DFT results

Calculations on a Ti5VRh6(001) slab [Immm] (6.0 Å film) with HSE yield an E_vac − E_F of 4.36 eV.
Calculations on V_{W}^{×} (next to 3 Mo and 5 W) in W4Mo3 [C2/m] (28-atom cell) with r²SCAN yield a DOS near E_F (about ±0.4 eV) of 0.502 states/eV per atom.
Calculations on an In2Te(010) slab [C2/m] (10.9 Å film) with GGA-PBEsol yield a theoretical band-gap energy of 0.00 eV.
Calculations on CuSn2As3 [Cc] with r²SCAN yield an E_f of -0.11 eV per atom.
Calculations on Mg_{Ni}^{×} in MgNi2In [P4/mmm] (32-atom cell) with r²SCAN+rVV10 yield a DOS near E_F (about ±0.4 eV) of 0.497 states/eV per atom.
Calculations on the (11-20) surface of ScZrCu4Ga2 [P-6m2] (10.4 Å film) with BEEF-vdW (remark: doubtful: it includes the strain energy of another functional's geometry) yield a surface energy of 1.55 J m⁻².
With HSE, we obtain for Sb_{Te} (site 5 of 6) in MgZn5Te6 [P3m1] (1 in 18) (remark: doubtful: it includes the strain energy of another functional's geometry) a substitution energy E_sub of 1.97 eV.
Calculations on V_{Al}^{×} (next to 1 As and 3 P) in ordered In0.25Al0.75P0.75As0.25 [C2] (48-atom cell, from the pure elements) with HSE (remark: doubtful: it includes the strain energy of another functional's geometry) yield a formation energy E_f of 3.97 eV.